At the r2SCAN-L level, LiCd2GaSeS3 (Cm) shows a volume per atom of 24 Å³/atom.
At the HSE06 hybrid DFT level, Ga2S4Sr (No. 97) shows a volume per atom of 24 Å³/atom.